{"compound": "Sc4CoGe", "space_group": "P4/mcc", "method": "r2SCAN", "magnetic moment [μB/atom]": 0.00}
{"compound": "CsTlAl2O4", "space_group": "C2", "method": "PBEsol", "magnetic moment [μB/atom]": 0.00}
{"compound": "Li2Mo3F12", "space_group": "P2_1/c", "method": "r2SCAN+U", "magnetic moment [μB/atom]": 0.00}
{"compound": "cubic Th3P4-type Ti3N4", "method": "r2SCAN", "magnetic moment [μB/atom]": 0.00}
{"compound": "BHS", "space_group": "Cc", "method": "r2SCAN", "magnetic moment [μB/atom]": 0.00}
{"compound": "Ag2HgSnSe4", "space_group": "Pmn21", "method": "r2SCAN", "magnetic moment [μB/atom]": 0.00}
{"compound": "KCuFe2O4", "space_group": "Pc", "method": "r2SCAN", "magnetic moment [μB/atom]": 0.00}
{"compound": "MgAu2RhO4", "space_group": "C2/m", "method": "r2SCAN", "magnetic moment [μB/atom]": 0.00}
{"compound": "NaLaTa2O7", "space_group": "I-4m2", "method": "r2SCAN", "magnetic moment [μB/atom]": 0.00}
{"compound": "SrRh", "space_group": "Pm-3m", "method": "PBE", "magnetic moment [μB/atom]": 0.00}
{"compound": "Sc2Nb2CuP4", "space_group": "P-6m2", "method": "r2SCAN", "magnetic moment [μB/atom]": 0.00}
{"compound": "YMg3", "space_group": "R-3m", "method": "PBE", "magnetic moment [μB/atom]": 0.00}
{"compound": "MoAs2P2", "space_group": "C2/c", "method": "r2SCAN", "magnetic moment [μB/atom]": 0.00}
{"compound": "Li3CoAl", "space_group": "P4mm", "method": "PBE", "magnetic moment [μB/atom]": 0.00}
{"compound": "Ta14Re2PdSe2", "space_group": "I4/mmm", "method": "r2SCAN+rVV10", "magnetic moment [μB/atom]": 0.00}
{"compound": "K2RuSbO6", "space_group": "R-3", "method": "HSE06", "magnetic moment [μB/atom]": 0.00}
{"compound": "Sr4Co2Fe2O11", "space_group": "Pmm2", "method": "r2SCAN", "magnetic moment [μB/atom]": 0.00}
{"compound": "Mn4Co4BP3", "space_group": "Pm", "method": "r2SCAN", "magnetic moment [μB/atom]": 1.17}
{"compound": "Hf3Co2Si3", "space_group": "Cmcm", "method": "PBE", "magnetic moment [μB/atom]": 0.00}
{"compound": "EuHCl", "space_group": "P4/nmm", "method": "r2SCAN", "magnetic moment [μB/atom]": 2.33}
{"compound": "KTiCl3", "space_group": "C2/c", "method": "r2SCAN+U+rVV10", "magnetic moment [μB/atom]": 0.00}
{"compound": "NpPt2Ge2", "space_group": "P4/nmm", "method": "r2SCAN", "magnetic moment [μB/atom]": 0.00}
{"compound": "ScOBr·H2O", "space_group": "P2_1/m", "method": "r2SCAN+rVV10", "magnetic moment [μB/atom]": 0.00}
{"compound": "BaSmFe2O5", "space_group": "P4/mmm", "method": "HSE06", "remark": "4f moments left out", "magnetic moment [μB/atom]": 0.00}
{"compound": "KPt4SiAs2", "space_group": "P4/mmm", "method": "r2SCAN", "magnetic moment [μB/atom]": 0.00}
{"compound": "Mg3Zr5Rh2Cd2", "space_group": "F-43m", "method": "r2SCAN", "magnetic moment [μB/atom]": 0.00}
{"compound": "Rb2AgTaS4", "space_group": "Fddd", "method": "PBE", "magnetic moment [μB/atom]": 0.00}
{"compound": "Ti4Mn3Fe5", "space_group": "P-3m1", "method": "r2SCAN", "magnetic moment [μB/atom]": 0.65}
{"compound": "ordered CdI1.75Cl0.25", "space_group": "P3m1", "method": "r2SCAN+rVV10", "magnetic moment [μB/atom]": 0.00}
{"compound": "KMo2Br7", "space_group": "Pmmn", "method": "r2SCAN+rVV10", "magnetic moment [μB/atom]": 0.00}
{"compound": "Rb3MnBr5", "space_group": "Cmcm", "method": "r2SCAN+rVV10", "magnetic moment [μB/atom]": 0.00}
{"compound": "BiFe3O3(TeO3)3", "space_group": "R3c", "method": "r2SCAN+U", "magnetic moment [μB/atom]": 0.00}